- AlN(0001) with three NH$_{2}$ and one NH$_{3}$ per four surface Al atoms (one adsorbate on each), band of the umbrella of NH3 bonded to Al (3 modes per cell), supercell cross-section 1.0 nm²: DFT-PBEsol (remark: the slab has an unscreened polarization field) intensity-weighted band centre (harmonic) 1220 cm-1
- β-Si$_{3}$N$_{4}$(0001) surface terminated with 6.0 NH$_{2}$ and 6.0 NH per nm², band of the rock of CH3 bonded to Si (mixed with the antisymmetric Si-C stretch of CH3 bonded to Si; the 2nd highest in wavenumber of 3 such; 2 modes per cell) at the reacting site after the step N-H* + SiMe3Cl → N-SiMe3* + HCl, supercell cross-section 1.5 nm²: r2SCAN+rVV10 (remark: such values missed their lab check in r2SCAN+rVV10; the product may have lower forms) intensity-weighted band centre (harmonic) 770 cm-1, harmonic frequency ω of the deuterated analog (D for H) 630 cm-1
- gaseous Sn(O)H⁺, singlet, rearranged, cation of: hydridooxotin: ωB97X-D3(BJ) harmonic vibrational frequency of mode 1 of 4 (ascending order) 72 cm-1, harmonic vibrational frequency of mode 2 of 4 (ascending order) 88 cm-1, harmonic vibrational frequency of mode 3 of 4 (ascending order) 778 cm-1, harmonic vibrational frequency of mode 4 of 4 (ascending order) 3904 cm-1
- InGaZnO$_{4}$ (P2/m), Al–O complex ($\mathrm{Al_{Ga}}$–$\mathrm{O_{i}}$), Ga and Zn ordered in rows, charge +2, C1 symmetry, local vibrational mode: the highest of 5: DFT (r2SCAN) (remark: its lab check passed, but had no case like this) ν$_{harm}$ 898 cm-1, ω$_{harm}$ (¹⁶O→¹⁸O at defect O) 868 cm-1, harmonic LVM frequency (¹⁸O instead of ¹⁶O on one atom 1.44 Å away from the defect oxygen) 884 cm-1